Computed values

Crystal	Symmetry	System	Theory	Calculated energy gap [eV]
tetragonal CsRbCd2Sb2	P4mm	-	HSE06	0.00
trigonal HfPtS2Se2	P3m1	-	LDA	0.00
tetragonal KAuGe2	P4/mmm	-	PBEsol	0.18
hexagonal Ti4Al3	P6/mmm	+4.5% shear strain between [1-100] and [0001]	HISS	0.00